Within HSE, a (010) slab of orthorhombic Au3In4Sb2 (gold indium antimonide) [#71] (9.4 Å film) is found to have a work function of 4.47 eV.
A sheet of Pt3S2Te4 was studied in r²SCAN, where its ionization potential equals 4.90 eV.
Within ωB97X, the neutral Se vacancy (V_Se) (site 6 of 7) in monoclinic ordered Cd0.875Hg0.125Se0.875Te0.125 [#8] (32-atom cell) is found to have a calculated max. energy gap near EF of 5.401 eV and a calculated energy gap between occupied and unoccupied states of 5.401 eV.
Within r²SCAN, a (10-10) slab of hexagonal Fr3 I1 O1 [#194] (21.1 Å film) is found to have a specific surface energy of 0.09 J/m^2.
Within BEEF-vdW, Cu-site Ru (Ru_Cu) in orthorhombic Ba2CuO3 (barium copper oxide) [#71] (1 in 5) (remark: doubtful: it includes the strain energy of another functional's geometry) is found to have a substitutional energy of -0.19 eV.
Within LDA, a neutral Sr vacancy in Sr3PdSn3Bi2 [P31m] (27-atom cell) is found to have a near-Fermi-level density of states (DOS, window half-width ≈ 0.4 eV) of 0.454 states/eV per atom.
Within GGA-PBEsol, Al-site Sn (Sn_Al) (8-fold site) in tetragonal intermetallic ScCu4ZnAl2 [#123] (1 in 8) is found to have a near-Fermi-level density of states (DOS, window half-width ≈ 0.4 eV) of 0.377 states/eV per atom.
Au-site Ni (Ni_Au) in hexagonal V4AuC3 (vanadium gold carbide) [#194] (25% Ni) was studied in GGA-PBEsol, where its near-Fermi-level density of states (DOS, window half-width ≈ 0.4 eV) equals 0.574 states/eV per atom.
Within HSE, the (110) surface of Sr3CaS4 [P4/mmm] (11.8 Å film) is found to have a specific surface energy of 0.40 J/m^2.
A free-standing 2D crystal of monoclinic Ti2VSn2S10 (titanium vanadium tin sulfide) [#12] (1 layer) was studied in LDA, where its work function equals 6.06 eV.
The (100) surface of WAlO4 [Cmmm] (6.3 Å film) was studied in r²SCAN+SOC, where its near-Fermi-level density of states (DOS, window half-width ≈ 0.2 eV) equals 0.133 states/eV per atom.
Within r²SCAN+SOC, a (10-10) slab of trigonal intermetallic Ta4Nb5 [#164] (12.0 Å film) is found to have a work function of 3.83 eV.
pyrite-type ZnO2 was studied in GGA-PBEsol, where its longitudinal acoustic velocity (polycrystalline average) equals 6.686 km s⁻¹, its speed of sound (shear waves, polycrystal) equals 3.487 km s⁻¹ and its Debye temperature from elastic constants equals 545.4 K.
The (10-11) surface of Ir4Rh [R-3m] (4.7 Å film) was studied in GGA-PBEsol, where its work function equals 5.46 eV.
tetragonal ordered Ba0.5Sr0.5MgSi [#99] was studied in rSCAN, where its near-Fermi-level density of states (DOS, window half-width ≈ 0.4 eV) equals 0.100 states/eV per atom.
Within MS-PBEl, a (110) slab of tetragonal intermetallic Ir3PtAl4 [#123] (8.2 Å film) is found to have a near-Fermi-level density of states (DOS, window half-width ≈ 0.2 eV) of 0.538 states/eV per atom.